First-principles data

Calculations on CoWO6C in Pc with r2SCAN+U+rVV10 yield a mean atomic volume of 11.8 Å3/atom. Calculations on manganese molybdenum oxide (Mn2MoO6) in P-1 with r2SCAN+U yield a magnetic moment per atom of 0.17 μB/atom. With r2SCAN+rVV10, we obtain for AgMoAsS in P6_3mc a density ρ of 6.94 g/cm^3, a decomposition energy (negative if stable) of 78 meV atom⁻¹ and a cohesive energy of the solid of 4.23 eV per atom. With r2SCAN+rVV10, we obtain for ZnInTe in Cm a formation enthalpy of -0.28 eV per atom. Calculations on Cu7O7AsF5 in Fdd2 with HSE06 yield a calculated minimum direct band gap of 3.03 eV. Calculations on intermetallic Th5Pt4Cd in Pbam with r²SCAN yield a mean atomic volume of 25.0 Å3/atom. With r²SCAN, we obtain for strontium titanium indium silicide (SrTiInSi2) in Pnma a magnetic moment per atom of 0.00 μB/atom. With r²SCAN, we obtain for a (100)-oriented Ni24Mn3Ge4Sb surface in Pm-3m a surface energy of 2.06 J/m2. With r2SCAN+rVV10, we obtain for iron nickel antimonide (Fe3Ni3Sb4) in C2/m a density ρ of 8.36 g/cm^3, a decomposition energy (negative if stable) of 16 meV atom⁻¹ and a density of states at the Fermi energy of 0.51 per eV per atom. Calculations on GaLaSiO5 in P-1 (no spin) with r²SCAN yield a mean atomic volume of 12.4 Å3/atom. With r²SCAN, we obtain for Ag2Zn2O5 in Pna21 a mean atomic volume of 11.7 Å3/atom. Calculations on niobium iron boride (NbFeB) in P-62m with PBEsol+DMFT at 600 K with a fixed double counting yield a smaller of the magnetic-ion shares of the valence and conduction band edge states in DMFT, taken as 0 when no gap exists or a wide band sets it of 0.00 %. Calculations on GdZrO4 in Pbam with r2SCAN+rVV10 yield a density ρ of 7.41 g/cm^3, a decomposition energy (negative if stable) of -3 meV atom⁻¹ and a cohesive energy of the solid of 7.12 eV per atom. With r²SCAN, we obtain for intermetallic Mn4IrPt2Ga in I-4m2 a formation enthalpy of -0.49 eV per atom. With r2SCAN+rVV10, we obtain for indium bismuth selenide (In5BiSe) in P1 a density ρ of 7.13 g/cm^3, a decomposition energy (negative if stable) of 43 meV atom⁻¹, a cohesive energy of the solid of 2.80 eV per atom and a density of states at the Fermi energy of 0.29 per eV per atom. Calculations on NbPt3Si in P4/mmm with r²SCAN yield a magnetic moment per atom of 0.00 μB/atom. With HSE06, we obtain for magnesium molybdenum nitride (MgMoN2) in P6_3/mmc a calculated energy gap of 1.24 eV. With r²SCAN, we obtain for Nb3N2 in P-31m a formation enthalpy of -1.14 eV per atom. With r2SCAN+rVV10, we obtain for the (10-10) surface of BiI2F in P-3m1 an ionization energy of 6.58 eV. Calculations on manganese aluminum oxide (Mn3AlO6) in Ia-3 with r2SCAN+U yield a density ρ of 4.77 g/cm^3 and a decomposition energy (negative if stable) of -10 meV atom⁻¹. Measurements on CoSi2 (Fm-3m) find a work function of 4.55 eV (polycrystal). With r²SCAN, we obtain for a (110)-oriented fluorite-type cobalt disilicide surface in Fm-3m (no spin) a vacuum work function of 5.00 eV. With r2SCAN+rVV10, we obtain for Ho2Te5O13 in P-1 a formation enthalpy of -1.93 eV per atom. With r²SCAN, we obtain for lead yttrium zirconium oxide (PbY2ZrO6) in R3 a modulus of elasticity in shear of 58 GPa and a modulus of elasticity of 152 GPa. Calculations on rubidium strontium beryllium hydride (Rb2SrBeH6) in Pmc2_1 with r²SCAN yield a mean atomic volume of 17.4 Å3/atom.